CuAu-ordered InGaP2 (P-4m2) / DFT-LDA (remark: doubtful: it includes the strain energy of another functional's geometry) / ΔE$_{mix}$ vs. F-43m GaP and F-43m InP 24.42 meV atom⁻¹